Computed values

compound; space group; system; method; remark; result
GaAs(110) surface carrying 8.9 adsorbed hydrogen atoms per nm², with no adsorbates beforehand; -; reaction 1/2 H2(g) → H(surface), 1.35 nm² supercell; r2SCAN+rVV10; this method missed its lab check on metals; "mean reaction energy (from zero up to this coverage) -0.18 eV; mean reaction energy (from 5.9 per nm² up to this coverage) -0.24 eV"
In-Ga-O in the amorphous phase (In:Ga at. ratio 2:1); -; "O atom (bonded to 3 In and 1 Ga; 3.41 Å from the defect) at an O vacancy (charge +2; the missing O was bonded to 4 In; nearest metals In at 2.3 Å, In at 2.3 Å, In at 2.5 Å, In at 2.7 Å and Ga at 3.8 Å)"; r2SCAN; "not checked against measurements; a learned potential made the glass; without the cell's charged background, about 0.2 eV higher per unit of positive charge; with the core hole its sign may differ"; "initial-state O 1s binding-energy shift (relative to its element's mean in the defect-free film) 0.05 eV; initial-state O 1s binding-energy shift (relative to the same atom without the defect) -0.11 eV"
In-Ga-Zn oxide (amorphous, 1:3:6 metal atomic ratio); -; "Ga atom (bonded to 5 O; 3.44 Å from the defect) at an O vacancy holding one H (charge -1; as H on metal; the missing O was bonded to 1 In, 1 Ga and 2 Zn; nearest metals Zn at 1.9 Å, Zn at 2.0 Å, Ga at 2.0 Å, In at 2.2 Å and Zn at 2.8 Å)"; r2SCAN; "not checked against measurements; a learned potential made the glass; it may ionize in a larger cell; metals trap two of the electrons, and in HSE06 such forms are almost never as stable as charge +1; without the cell's charged background, about 0.2 eV higher per unit of positive charge; with the core hole its sign may differ"; "initial-state Ga 1s binding-energy shift (relative to its element's mean in the defect-free film) -0.08 eV; initial-state Ga 1s binding-energy shift (relative to the same atom without the defect) 0.01 eV"
RuCp2 adsorbed on zinc-blende ZnS(110), with one H2S for each top Zn, a third of them split into SH and H; -; coverage 0.82 per nm², intact; rev-vdW-DF2//r2SCAN+rVV10; "not checked against measurements; the surface is metastable, as it has a lower form"; adsorption energy (negative if bound) -0.64 eV
AlN; -; nickel at the aluminum position, charge -2, spin 1/2, about Cs symmetry, nucleus: Ni with 4 N at 2.06 to 2.18 Å, part of the defect and with the most spin; PBEsol on HSE06 geometries; -; net spin on the atom (in its Voronoi cell) 0.880 electrons
tetragonal BaTiO₃; -; platinum at the barium position, under the most favourable growth conditions for the dopant, Δμ_Pt = 0 eV and Δμ_Ba = -5.78 eV relative to the elemental phases; r2SCAN with HSE06 band edges; "the perfect host is probably unstable at 0 K; not converged with the cell's size; an unsure finite-size correction; not checked against measurements"; formation energy with Fermi level at valence band top (charge +6) -3.53 eV
amorphous In-Ga-Zn oxide (In:Ga:Zn = 2:3:1); -; "O atom (bonded to 1 In and 2 Ga; 2.74 Å from the defect) at an O vacancy holding two H (charge 0; as two H on metals; the missing O was bonded to 1 In and 2 Ga; nearest metals Ga at 1.8 Å, In at 2.2 Å, Ga at 2.4 Å, Ga at 3.4 Å and Ga at 3.8 Å)"; r2SCAN; "not checked against measurements; a learned potential made the glass; with the core hole its sign may differ"; "initial-state O 1s binding-energy shift (relative to its element's mean in the defect-free film) -0.23 eV; initial-state O 1s binding-energy shift (relative to the same atom without the defect) 0.03 eV"
In-Ga-Zn oxide (amorphous, 2:1:3 metal atomic ratio); -; "In atom (bonded to 5 O and 1 H; to 6 O without the defect; 2.04 Å from the defect) at an O vacancy holding one H (charge +1; as H on metal; the missing O was bonded to 4 In; nearest metals In at 2.1 Å, In at 2.2 Å, In at 2.4 Å, In at 2.7 Å and Zn at 3.0 Å)"; HSE06 on r2SCAN geometries; "such values missed their lab check, which had only other elements; a learned potential made the glass"; quadrupole coupling C_Q of ¹¹⁵In -247 MHz
bare tetragonal SrTiO3(001), SrO-ended; -; ordered monolayer of the alcohol C10H5F17O (R-OH → RO* + H*, R = 1H,1H,2H,2H-perfluorodecyl, H* on a surface anion), surface density 2.2 molecules per nm², 2 in each cell; optB88-vdW on rev-vdW-DF2 geometries; "this kind of calculation missed its lab check; such changes were mostly too negative"; change in work function on coating (the step in the vacuum level, with no band bending) 1.47 eV
the reaction HfCp2Cl2* + H* → HfCpCl2* + CpH* on Hf/N-terminated HfN(100); -; -; harmonic transition-state theory on rev-vdW-DF2; "this method missed its lab check on barriers; only an estimate, as no saddle converged"; log10 of the backward rate constant in s⁻¹ (300 °C, per site at unit coverages) -2.6
IrO₂; P4₂/mnm; molybdenum diffusion via vacancies, occupying the Ir lattice site, associated with a missing Ir atom; optB86b-vdW on r2SCAN geometries; "the same calculation in r2SCAN missed its lab check; a lower path may be missing"; activation energy of diffusion at a fixed vacancy concentration 3.68 eV
lone Pt ad-atom directly on TiC(100), with no layer in between; -; -; r2SCAN+rVV10; this method missed its lab check on barriers; hopping diffusion barrier in the easiest direction 0.461 eV
bare NiSi(010), in the setting Pnma, whose b is the shortest axis; -; "F atom (bonded to Ta; F-Ta 1.86 Å; one of 2 alike) of intact adsorbed TaF5, coverage 0.89 per nm²"; PBEsol ΔSCF on r2SCAN+rVV10 geometries; "its lab check passed, but had no case like this; the thin slab distorts; the surface is metastable, as it has a lower form; partly dissociated, with a bond stretched by over 18%; at best metastable, as a reacted form is lower"; core-level F 1s binding energy (from the Fermi level, calibrated to one measured line) 684.95 eV
bond scission of adsorbed CH₂NH₂ that gives CHNH₂* and H* on platinum (111); -; -; r2SCAN+rVV10//rev-vdW-DF2; the same calculation in rev-vdW-DF2 missed its lab check; activation barrier from the adsorbed reactant 0.73 eV
amorphous La₂Si₂O₇ network; -; reaction La-O + NH3 → La-NH2 + H-O of one molecule with one La-O bond, single typical site, bond length 2.68 Å, first shell of target La: 7 O, of leaving O: 1 Si and 3 La, angles to the bond at O: 88°, 102°, 105°; r2SCAN on r2SCAN+rVV10 geometries; "the same calculation in r2SCAN+rVV10 missed its lab check on reaction energies; a learned potential made the glass; other bonds change too; the search is unsure in glasses with a metal; includes a lasting rearrangement of the glass"; reaction energy (from the free gas and the empty glass, negative if favourable) 1.61 eV
the reaction TaF* → Ta* + F* on Al-terminated Al3Ta(110) precovered with 8.6 F per nm²; -; 1.4 nm² cell; r2SCAN+rVV10//rev-vdW-DF2; "the same calculation in rev-vdW-DF2 missed its lab check on clean surfaces' barriers; the surface itself rearranges; the layer rearranges into a higher form than its reference, and a lower one may exist; the barrier may be too high, as the path starts above the reactants' lowest state; the saddle has no imaginary mode on a rigid slab"; activation barrier from the adsorbed reactant 2.17 eV
zinc-blende Si₀.₅Ge₀.₅; -; iridium at the silicon position, alloy with ordered site occupancy, spin-only moment 1 μ_B at charge state 0, 0 μ_B at charge state -1; r2SCAN; "the same atoms are lower as another defect; the spin is unsure; such energies were too low in their lab check"; "vertical photoionization energy (electron release from charge -1) 0.22 eV; vertical emission energy if radiative (hole capture at charge -1) 0.56 eV"
a-InGaZnO₄ (cooling rate 270 K/ps); -; "O atom (neighbours In at 2.06 Å (which has 4 O), In at 2.09 Å (6 O), Zn at 2.14 Å (5 O); 3.47 Å from the defect) at an O vacancy with one H 3.0 Å away (charge 0; as H on metal; the missing O was bonded to 1 In, 1 Ga and 1 Zn; the metals nearest to the vacant site are Zn at 1.7 Å, In at 2.1 Å, Ga at 2.5 Å, Zn at 3.2 Å and Zn at 3.5 Å)"; LAK on r2SCAN geometries; "a learned potential made the glass; this form is never the stable one in HSE06"; "net s spin on the atom (in its PAW sphere) 0.008 electrons; net p spin on the atom (in its PAW sphere) 0.118 electrons"
reaction Ir(Me-amd)(CO)2* → Ir(CO)2* + Me-amd* on Ir(111) precovered with 5.6 CO per nm²; -; 1.61 nm² cell, Me-amd: N,N'-dimethylacetamidinate; harmonic transition-state theory on RPBE//rev-vdW-DF2; "a lower path may have been missed; DFT didn't follow the whole path; may be too fast, as any rise to the separated fragments isn't counted"; log10 of the reaction probability per collision from the gas (300 °C, if the layer doesn't block it) -24.8
the aqueous cleavage of the Ge-Si bond of GeH(SiH3)(OH)-SiH3 (a cluster model of SiGe) by F⁻ with NH4⁺; -; 3 further explicit waters, etchant at 1 mol/L, its parts already together, direct path with no adduct; ωB97M-V/SMD//B3LYP-D4; this method missed its lab check; "electronic energy of the reactant complex relative to the separated reactants -38.7 kJ/mol; electronic energy of the intermediate relative to the separated reactants (with the bond broken and a new group on the center) 75.1 kJ/mol; electronic energy of the second transition state relative to the separated reactants (H transfer) 91.3 kJ/mol; electronic energy of the product complex relative to the separated reactants -41.4 kJ/mol"
monoclinic ZrO₂; P2₁/c; scandium at the zirconium position, total spin moment of 1 μB in the 0 charge state and 0 μB in the -1 charge state; HISS; "the same atoms are lower as another defect; from an extrapolated curve; such barriers missed their lab check, and real ones can be far lower"; Marcus capture barrier (electron capture at charge 0) 2.17 eV
MoO₂Br₂ adsorbed on the CH₃-precovered Si-terminated Mo₃Si(110) surface (7.4 CH₃/nm²); -; supercell area of 1.35 nm²; rev-vdW-DF2; "this method missed its lab check on clean surfaces; the surface itself rearranges; the layer rearranges into a higher form than its reference, and a lower one may exist; it may split as it lands; the layer has a lower arrangement that the search missed"; change in adsorption energy from the clean surface (positive if weaker) 2.96 eV
surface obtained by adding 4.7 HBr units per nm² to clean Ge(100) with p(2×2) dimer buckling; -; recoil ejection of Br from the surface, single recoil event of 3.991 eV, outermost Br knocked outward at 0° to the surface normal, 1 Br-Ge bond to the substrate, 1.28 nm² supercell at 0 K; r2SCAN molecular dynamics; -; "greatest force pulling the Br back 2.07 eV/Å; rise of the Br at the greatest force 0.61 Å; angle of its flight from the normal (as the Br comes clear) 12 degrees; kinetic energy of its lateral motion (as the Br comes clear) 0.02 eV; kinetic energy of the slab (as the Br comes clear) 0.25 eV; largest displacement in the slab (as the Br comes clear) 1.31 Å"
amorphous TiO2; -; reaction Ti-O + CH3OH → Ti-OCH3 + H-O of one molecule with one Ti-O bond, at one 1.96 Å bond picked as typical, with the attacked Ti bonded to 6 O, and the leaving O to 3 Ti at angles of 99° and 102° to the bond, before the molecule comes; r2SCAN+rVV10; a learned potential made the glass; "Bader charge of the attacked Ti 2.30 e; Bader charge of the leaving O -1.17 e"